First-principles data

Calculations on the reaction N-H* + Pt(MeCp)Me3 → N-Pt(MeCp)Me2* + CH4 (first ligand exchange) on β-Si$_3$N$_4$(0001) with NH$_2$ at 6.0 × 10¹⁴ cm⁻² and NH at 6.0 × 10¹⁴ cm⁻² (cell area 1.50 nm²) with transition-state theory on r²SCAN+rVV10 (remark: this method missed its lab check on barriers) yield a decadic logarithm of the unimolecular rate constant (s⁻¹) for reaction of the adsorbed complex at 100 °C of -13.5, a decadic logarithm of the unimolecular rate constant (s⁻¹) for reaction of the adsorbed complex at 200 °C of -8.0, a decadic logarithm of the unimolecular rate constant (s⁻¹) for reaction of the adsorbed complex at 300 °C of -4.4 and a decadic logarithm of the unimolecular rate constant (s⁻¹) for reaction of the adsorbed complex at 400 °C of -1.9.
With transition-state theory on HSE06-D3(BJ)//r²SCAN+rVV10 with a ωB97M-V cluster correction, we obtain for the reaction O-P(NMe2)2* + H2O → O-P(NMe2)(OH)* + HNMe2 (co-reactant's ligand exchange; following O-H* + P(NMe2)3 → O-P(NMe2)2* + HNMe2; the grafted P is bonded to one O of the surface) on α-cristobalite SiO2(101) with 4.9 single silanols per nm² (1.63 nm² cell) (remark: r2SCAN+rVV10 missed its lab check on barriers; a higher saddle may lie on the way; a lower path may exist) a decadic logarithm of the unimolecular rate constant (s⁻¹) for reaction of the adsorbed complex at 300 °C of -2.3 and a decadic logarithm of the unimolecular rate constant (s⁻¹) for reaction of the adsorbed complex at 400 °C of 0.1.
With transition-state theory on rev-vdW-DF2//r²SCAN+rVV10, we obtain for the reaction In(CH3)3(g) → In(CH3)2* + CH3* (dissociative adsorption) at two bonded surface atoms (bare Ge and bare Ge) on otherwise H-terminated Ge(110) (1.36 nm² supercell) (remark: r2SCAN+rVV10 missed its lab check on barriers) a log k (base 10, s⁻¹) referenced to the adsorbed state, T = 300 °C of 10.4, a log k (base 10, s⁻¹) referenced to the adsorbed state, T = 400 °C of 10.6 and a log k (base 10, s⁻¹) referenced to the adsorbed state, T = 500 °C of 10.8.
Calculations on the reaction Si-H* + V(NMe2)4 → Si-V(NMe2)3* + HNMe2 (ligand exchange on a hydrogen-ended surface) on H-passivated Si(100)-(2×1), each dimer atom bonded to one H (1.18 nm² supercell) with transition-state theory on HSE06-D3(BJ)//r²SCAN+rVV10 with a ωB97M-V cluster correction (remark: not checked against measurements; a lower path may exist) yield a log k (base 10, s⁻¹) referenced to the adsorbed state, T = 100 °C of -1.0, a log k (base 10, s⁻¹) referenced to the adsorbed state, T = 200 °C of 1.8, a log k (base 10, s⁻¹) referenced to the adsorbed state, T = 300 °C of 3.7 and a log k (base 10, s⁻¹) referenced to the adsorbed state, T = 400 °C of 5.0.